We ran DFT-PBEsol on tetragonal PbTa7O9 (space group P4/mmm, No. 123) (remark: without LO-TO splitting) and found that its highest zone-center phonon frequency is 613 cm-1.

We ran DFT-r2SCAN on PbZnSTe (space group I-4m2) (on the lattice of PbCdSTe) and found that its mean distance to the nearest neighbour is 2.736 Å and its mean distance from the Zn site to its 6 nearest neighbours is 2.930 Å.